[DFT (r2SCAN)] Cs2Na2Mg4Sb3As in I4mm (remark: doubtful): static k value = 15
[OFR2] ZrS in P-62m: DOS within ~0.2 eV of E_F = 0.309 states/eV per atom
[SevenNet-l3i5 (machine-learned potential)] tetragonal Al1 Ge2 Sb1 in I-42d: enthalpy of formation = 0.0 eV per atom
[SCAN0] triclinic Cl3 F1 P1 Rb1 in P1: theoretical minimum direct energy gap = 5.829 eV